Computed values

## 8-formula-unit perovskite SrTiO$_3$ cell containing 1 Sc and 1 Nb in place of Ti atoms, lowest-energy configuration found, zero stress, space group Cm, pseudocubic axes with a ≤ b ≤ c
DFT-LDA results
remark: not checked against measurements; functionals give different space groups
lattice parameter a: 3.879 Å
lattice parameter b: 3.890 Å
unit-cell dimension c: 3.890 Å
V$_{cell}$/Z: 58.68 Å³
mean angle subtended at a shared anion by adjacent octahedral cations: 167.6 deg
greatest deviation of any interaxial angle from 90°: 0.3 deg

## two-atom system of uncharged Ga and Au in free space, different orbitals for different spins, lowest state found
scalar-relativistic PBE0 results
remark: unlike r2SCAN's
number of unpaired electrons (n$_α$ − n$_β$) at r = 1.2 Å: 0.00

## the reaction Ru(acac)3* → Ru(CH3C(O)CHC(CH2)O)(acac)2* + H* on Ru(0001), acac: acetylacetonate
rev-vdW-DF2 results
remark: this method puts whole depositions too far uphill; an adsorbed state has a lower form, perhaps behind a barrier; close to its periodic image, so may depend on the cell's size
reaction energy relative to isolated adsorbed species, without coadsorbate interactions: -1.91 eV

## gaseous MoO2Cl(NMe2), name: chloro(dimethylamido)dioxomolybdenum
ωB97X-D3(BJ) results
q$_{Hirshfeld}$(Mo): 0.88 e
Hirshfeld charge q(O) per atom: -0.35 e
q$_{Hirshfeld}$(Cl): -0.22 e
Hirshfeld group charge q(NMe₂): 0.05 e

## dissociation of adsorbed HCOOH into adsorbed CHOH and O on F-precovered Mo(110) (7.1 F atoms per nm²), in-plane cell area 1.12 nm²
rev-vdW-DF2 results
remark: not checked against measurements; the layer rearranges into a higher form than its reference, and a lower one may exist
reaction energy relative to isolated adsorbed species, without coadsorbate interactions: -0.68 eV

## an intermediate of the gas-phase ligand exchange IrF6 + Al(C2H5)3 → Ir(C2H5)F5 + Al(C2H5)2F, quartet, whose only reacting bonds are the old Ir-F and the new Al-F
r2SCAN-D4//ωB97X-D3(BJ) results
remark: not checked against measurements; strong spin-orbit coupling is left out
relative enthalpy at 298 K (vs. separated reactants): -259.2 kJ mol⁻¹

## the gas-phase reaction Si(OtBu)4 + H2O → Si(OH)(OtBu)3 + tBuOH
transition-state theory on PBE0-D3(BJ) results
remark: not checked against measurements; the barrier from the reactants' complex may be much higher
log10(k$_{obs}$/s⁻¹) under pseudo-first-order conditions, 100 Pa co-reactant, 200 °C: -11.8
log10(k$_{obs}$/s⁻¹) under pseudo-first-order conditions, 100 Pa co-reactant, 300 °C: -9.3
log10(k$_{obs}$/s⁻¹) under pseudo-first-order conditions, 100 Pa co-reactant, 400 °C: -7.6

## surface reaction SiF* + H* → HF* + Si* on the Co/Si-terminated CoSi(100) surface
rev-vdW-DF2 results
d(F–Si) at the transition state for the bond being cleaved: 2.04 Å
F–H distance in the transition state, forming bond: 1.11 Å
absolute value of the transition-state imaginary frequency, frozen slab: 493 cm^-1
net adsorbate charge at the transition state from Bader analysis: 0.16 e
ΔE$_{ZPE}$‡ for the forward reaction: -0.08 eV

## two-atom system of uncharged Co and Ag in free space, different orbitals for different spins, lowest state found
scalar-relativistic r2SCAN results
expectation value of the S² operator with the atoms 1.3 Å apart: 2.02
expectation value of the S² operator with the atoms 1.4 Å apart: 2.04
expectation value of the S² operator with the atoms 1.5 Å apart: 2.03
expectation value of the S² operator with the atoms 1.6 Å apart: 2.02
expectation value of the S² operator with the atoms 1.8 Å apart: 2.02
expectation value of the S² operator with the atoms 2 Å apart: 2.03

## the gas-phase reaction NbF5(SMe2) → NbF5 + Me2S
ωB97M-V//PBE0-D3(BJ) results
remark: not checked against measurements
enthalpy of bond dissociation at 298 K: 86.9 kJ mol⁻¹
free energy change ΔG for the reaction at 298 K, 1 bar: 41 kJ mol⁻¹
free energy change ΔG for the reaction at 500 K, 1 bar: 8 kJ mol⁻¹
free energy change ΔG for the reaction at 700 K, 1 bar: -23 kJ mol⁻¹

## gas-phase ion-pair formation e⁻ + MoCp(OH)2 → Mo(OH)2⁺ + Cp⁻ + e⁻
B2GP-PLYP-D3(BJ)//ωB97X-D3(BJ) results
remark: not checked against measurements; a ground state's spin is unsure
thermochemical reaction threshold ΔE(0 K): 8.78 eV

## bare amorphous HfO$_2$ substrate, MoO2Cl2 adsorbed, A = 1.19 nm² per cell
r2SCAN+rVV10 results
remark: one patch of a glass that a learned potential made
shift in the slab cell's dipole moment caused by adsorption (positive end towards vacuum counted as positive): -0.33 e Å
zero-point energy (ZPE) contribution to the adsorption energy: 0.03 eV
entropy change upon adsorption within the harmonic approximation, T = 250 °C, p = 1 bar: -192 J/(mol K)